Formula, Space group, Case, Method, Remark, Result
ThCl4, "I41/amd, No. 141", "Li interstitial defect, defect formation energy minimized over growth conditions", r²SCAN+rVV10 with HSE06 band edges, further charges may be stable, E_form at the VBM (q = +1) -3.87 eV; E_form at the VBM (q = 0) 0.50 eV
Sb2TeSe2, "R3m, No. 160", Te vacancy, r²SCAN+rVV10 with HSE06 band edges, further charges may be stable, (+2/0) defect level above the top of the valence band 0.37 eV; (+2/0) defect level below the bottom of the conduction band 0.27 eV
(101) Ta6MoIr surface, "I4/mmm, No. 139", "terminated by a half-occupied layer of Ir, with Ta beneath", r²SCAN, -, work function φ 4.3 eV
MgAlO(PO4), "P21/c, No. 14", "(010) slab, O-terminated, with O and AlO beneath, from the bulk band edges", r²SCAN, -, CBM depth below vacuum 2.6 eV
Ca2ZnN2, "I4/mmm, No. 139", "O substitutional on N, defect formation energy minimized over growth conditions", r²SCAN with HSE06 band edges, -, E_form at the VBM (q = +1) 0.01 eV
thortveitite (Sc2Si2O7), "C2/m, No. 12", Pr substitutional on Sc, r²SCAN with HSE06 band edges, 4f levels left out, (+1/0) defect level above the top of the valence band 1.07 eV; (+1/0) defect level below the bottom of the conduction band 5.32 eV
(111) ZnNi(CN)4 surface, "P42/mcm, No. 132", "terminated by a half-occupied layer of Ni, with ZnCN beneath, from the bulk band edges", HSE06, -, CBM depth below vacuum 3.1 eV
(011) Rb3NpO4(OH)2·H2O surface, "P21/c, No. 14", "RbO-terminated, with a half-occupied layer of H and H beneath", r²SCAN, -, energy of occupied surface states above the valence band maximum 0.16 eV; direction-averaged surface stress (tensile positive) 0.1 N/m
Ag3NbSe2S2, "Cmm2, No. 35", Nb vacancy, r²SCAN+rVV10 with HSE06 band edges, -, "ZPL energy for electron capture by the 0 charge state 1.30 eV; lattice reorganization energy λ (e⁻ capture, initial q = 0) 0.07 eV; PL peak position for radiative electron capture by the 0 charge state 1.23 eV; FWHM at 300 K of the luminescence from electron capture by a centre of charge 0 0.14 eV"
(001) Pd2PbBi surface, "Cm, No. 8", "Pb-terminated, with Pd beneath and, on the other side, Bi-terminated, with Pd beneath", r²SCAN, -, average surface formation energy 0.52 J/m^2; isotropic part of the mean tensile surface stress 1.4 N/m
monoclinic HfO2, -, Si substitutional on Hf neighboring a Si substitutional on Hf, r²SCAN, -, metastable (0/−1) defect level above the top of the valence band 4.08 eV; metastable (−1/−2) defect level above the top of the valence band 4.05 eV; metastable (−2/−3) defect level above the top of the valence band 4.76 eV
Sr2ZrO4, "Pbam, No. 55", "N substitutional on O, 4g site at (0.21, 0.05, 0)", r²SCAN with HSE06 band edges, further charges may be stable, (+3/+2) defect level above the top of the valence band 0.98 eV; (+3/+2) defect level below the bottom of the conduction band 4.13 eV; (+2/0) defect level above the top of the valence band 1.49 eV; (+2/0) defect level below the bottom of the conduction band 3.62 eV; (0/−1) defect level above the top of the valence band 2.01 eV; (0/−1) defect level below the bottom of the conduction band 3.10 eV
(100) BiAsTe3 surface, "P21/m, No. 11", "Te-terminated, with AsTe beneath, from the bulk band edges", r²SCAN+rVV10, -, VBM depth below vacuum 5.2 eV
ordered Sn0.25Ge0.75O2, "Immm, No. 71", "O vacancy, Wyckoff 4j, (x, y, z) = (0.5, 0, 0.31), defect E_f minimized over growth conditions", r²SCAN with HSE06 band edges, -, E_form at the VBM (q = +2) -3.62 eV; E_form at the VBM (q = 0) 2.16 eV
(0001) Ba6Os2ON6 surface, "R-3, No. 148", "Ba3OsN3-terminated, with O beneath", r²SCAN, -, specific surface energy 0.5 J/m^2
Ca7NbSi2N9, "P21/m, No. 11", -, r²SCAN, -, enthalpy of formation -1.4 eV atom⁻¹
BiGaTeO6, "P312, No. 149", Cr substitutional on Ga, r²SCAN with HSE06 band edges, further charges may be stable, (+2/+1) defect level above the top of the valence band 0.28 eV; (+2/+1) defect level below the bottom of the conduction band 3.30 eV; (+1/0) defect level above the top of the valence band 0.97 eV; (+1/0) defect level below the bottom of the conduction band 2.61 eV; (0/−2) defect level above the top of the valence band 3.04 eV; (0/−2) defect level below the bottom of the conduction band 0.54 eV
BN, F-43m, C on N's site next to a vacancy of B, HSE06, C_N–v_B(+1) can rearrange into a lower defect; C_N–v_B can rearrange into a lower defect, E_bind (positive means attraction) for Fermi energy at the valence band edge 1.71 eV
ordered W0.5Mo0.5Se2, "P-3m1, No. 164", Mo vacancy, r²SCAN+rVV10 with HSE06 band edges, further charges may be stable, number of singly occupied orbitals in the -1 charge state 3; number of singly occupied orbitals in the -4 charge state 0.00
(0001) Sc3PtAl3Ge2 surface, "P-62m, No. 189", "Sc3Pt-terminated, with Al3Ge2 beneath", r²SCAN, -, work function φ 3.9 eV
CsAsSe2, "Pbca, No. 61", "As-on-Se antisite, crystallographic site 8c, frac. coords. [0.02, 0.63, 0.72]", r²SCAN+rVV10 with HSE06 band edges, -, (0/−1) defect level above the top of the valence band 1.01 eV; (0/−1) defect level below the bottom of the conduction band 0.99 eV
Cs2GeCl6, "Fm-3m, No. 225", "Cl vacancy, defect formation energy minimized over growth conditions", r²SCAN+rVV10 with HSE06 band edges, -, formation energy with the Fermi level at midgap -0.05 eV
AgMg2GaTe4, "I-42m, No. 121", "Mg-on-Ga antisite, defect formation energy minimized over growth conditions", r²SCAN+rVV10 with HSE06 band edges, -, formation energy with the Fermi level at midgap 0.16 eV
Al4GeO8, C2/m, Al on Ge's site, r²SCAN with HSE06 band edges, further charges may be stable, "ZPL energy for electron capture by the 0 charge state 4.01 eV; lattice reorganization energy λ (e⁻ capture, initial q = 0) 1.39 eV; average phonon energy ⟨ħω⟩ for electron trapping at a defect of charge 0 78 meV; lower bound to the Huang-Rhys S factor for electron capture at a centre in charge state 0 17.8; classical energy barrier to non-radiative electron capture by the defect in charge state 0 1.24 eV; PL peak position for radiative electron capture by the 0 charge state 2.62 eV"
2H-SnS2, P-3m1, interstitial S, r²SCAN+rVV10 with HSE06 band edges, -, "ZPL energy for electron capture by the +1 charge state 1.37 eV; lattice reorganization energy λ (e⁻ capture, initial q = +1) 0.30 eV; average phonon energy ⟨ħω⟩ for electron trapping at a defect of charge +1 31 meV; lower bound to the Huang-Rhys S factor for electron capture at a centre in charge state +1 9.5; classical energy barrier to non-radiative electron capture by the defect in charge state +1 0.97 eV; PL peak position for radiative electron capture by the +1 charge state 1.07 eV"
ZrCr2, I41/amd, "(001) surface, ending in half a plane of Cr over Zr", r²SCAN, -, magnetization integrated within the sphere around each topmost Cr atom 3.34 μ_B
(101) Pd2OCl2 surface, "I41/amd, No. 141", "terminated by a half-occupied layer of Pd, with Cl beneath, from the bulk band edges", HSE06, -, VBM depth below vacuum 7.0 eV
La3Cu3Bi4, "I-43d, No. 220", "O substitutional on Bi, defect formation energy minimized over growth conditions", r²SCAN+rVV10 with HSE06 band edges, -, formation energy with the Fermi level at midgap 3.90 eV
InGaZnO4, "P2/m, No. 10", "Sn substitutional on In neighboring an Al substitutional on Zn, alloy in an ordered configuration", HSE06, -, E_bind (positive means attraction) for Al_Zn^+1 + Sn_In^+1 → (Al_Zn–Sn_In)^+2 -0.32 eV
BeSiP2, "I-42d, No. 122", As substitutional on Si, r²SCAN with HSE06 band edges, -, "PL FWHM (300 K, hole capture, initial charge 0) 0.23 eV"
BaPdTeO6, P312, K on Ba's site, r²SCAN with HSE06 band edges, further charges may be stable, number of singly occupied orbitals in the 0 charge state 1; number of singly occupied orbitals in the -1 charge state 0.00
(001) Ca2MnO4 surface, "I41/acd, No. 142", "O-terminated, with Ca beneath", r²SCAN+U, -, specific surface energy 0.9 J/m^2